First-principles data

Calculations on ScZr2Zn5 [I4/mmm, #139] with GGA-PBEsol (remark: without LO-TO splitting) yield a highest zone-center phonon of 272 cm⁻¹. Calculations on the (001) surface of Sc2Te3 [Fddd] (6.1 Å film) with r²SCAN yield an electron affinity of 4.1 eV. With TM, we obtain for lithium on the copper site (LiCu) (next to 4 Ag and 8 Al) in AgCu3Al12 [Fmmm, #69] (1 in 6) a density of states within about 0.4 eV of the Fermi level of 0.297 states/eV per atom. In experiments on undoped BaTiO3 (perovskite, P4mm), the band gap is 3.3 eV (approximate). With r²SCAN, we obtain for chromium on the titanium site (CrTi) in rhombohedral BTO (25% Cr) a calculated widest gap near the Fermi level of 0.960 eV. Calculations on gallium on the platinum site (GaPt) in PtSSe [P-3m1, #164] (1 in 8) with r2SCAN+D3(BJ) yield a substitution energy of -0.2 eV. Calculations on Fe substituting for Mo in MoCu2Al6 [P-3m1] (1 in 4) with PBEsol+SOC yield a density of states within about 0.4 eV of the Fermi level of 0.444 states/eV per atom, a net spin moment of the cell of 2.619 μB, a largest spin moment on one atom of 2.020 μB and a largest orbital moment on one atom, in size of 0.045 μB. Calculations on cadmium on the indium site (CdIn) in InGa5S6 [P3m1, #156] (1 in 4) with DD-RSH-CAM yield a calculated widest gap near the Fermi level of 1.744 eV, a net spin moment of the cell of 1 μB and a largest spin moment on one atom of 0.136 μB. Calculations on Se substituting for P in CeRu2P2 [I4/mmm] (1 in 10) with r²SCAN (remark: doubtful) yield a density of states within about 0.4 eV of the Fermi level of 1.393 states/eV per atom. Calculations on ScCuB [Cmcm] with r2SCAN+D3(BJ)-ATM yield a density of states within about 0.2 eV of the Fermi level of 0.321 states/eV per atom. Calculations on platinum on the palladium site (PtPd) (site 1 of 5) in Pd7Ag5 [Pmm2, #25] (1 in 21) with DFT-LDA (remark: doubtful: it includes the strain energy of another functional's geometry) yield a substitution energy of 0.1 eV. With r²SCAN, we obtain for a (001) film of Ca4Sn2N (about 7 Å thick (on the ordered crystal's own axes), with Sr for the outermost Ca) a work function of 2.9 eV. Calculations on a neutral Si vacancy in La2CoSi [R3m] (28-atom cell) with r²SCAN yield a mean outward shift of the defect site's first shell of neighbours of 0.174 Å and a largest shift of a host atom of 0.177 Å.